crystal; space group; theory; formation energy [eV/atom]
LaNi2Al5; Immm; r2SCAN meta-GGA; -0.64
hexagonal LaPd3B2; P6/mmm; r2SCAN meta-GGA; -0.37
tetragonal Cs3Pb2I3Cl4; I4/mmm; r2SCAN+rVV10; -1.64
monoclinic AgGaTeSe; Cc; r2SCAN+rVV10; -0.40
rhombohedral Rb2Na2BaP2; R-3m; r2SCAN+rVV10; -0.58
BaCd; Pm-3m; r2SCAN meta-GGA; -0.35
K2NbO3(OH); P1; r2SCAN meta-GGA; -2.28
NaGaI4; Pc; r2SCAN+rVV10; -0.84
monoclinic copper gallium disulfide; Cm; HSE06 hybrid DFT; -0.70
triclinic K2Hg5Se6; P1; r2SCAN+rVV10; -0.52
rhombohedral RbK2TbCl6; R3; r2SCAN meta-GGA; -2.44
monoclinic AgBiBr4; P2/c; r2SCAN+rVV10; -0.67